Simulation summary

compound & system & theory & remark & result \\
\hline
fluorinated wurtzite ZnO(0001), with 5.6 bridging F per nm² & Si atom (in C3H9Si; bonded to 3 C, and to F of the surface) of reacted SiMe3Cl (split into C3H9FSi (with F from the slab, with no bond to the surface) and Cl (on Zn)), surface concentration Γ = 0.92 nm⁻² & PBEsol ΔSCF on r2SCAN+rVV10 geometries & its lab check passed, but had no case like this; the slab has an unscreened polarization field; the slab's own field lowers the top's lines by roughly 0.2 eV against the substrate's; other products may be lower & Si 2p3/2 core ionization energy (relative to the vacuum level of the surface with no adsorbate, calibrated using one experimental peak) 106.95 eV \\
clean Si(111)-(2×2) adatom–rest-atom surface & Si atom (in Cl3Si; bonded to 3 Cl, and to Si of the surface) of reacted SiCl4 (split into Cl3Si (on Si) and Cl (on Si)), surface concentration Γ = 0.65 nm⁻² & HSE06 ΔSCF on r2SCAN+rVV10 geometries & its lab check passed, but had no case like this; the real surface's full reconstruction is left out; other products may be lower & Si 2p3/2 core ionization energy (relative to the vacuum level of the surface with no adsorbate, calibrated using one experimental peak) 107.34 eV; Si 2p3/2 CLS relative to the substrate component 3.23 eV \\